MACE-MPA-0 (machine-learned potential) run on delafossite AgInO₂, +2% uniaxial strain along [11-20] finished: energy difference ΔE with respect to the unstrained lattice = 1.994 meV per atom, uniaxial normal stress (compression negative) = 2.037 GPa
GLLB-SC run on W2SeSTe2 [Pm] finished: electron effective mass = 0.65 m0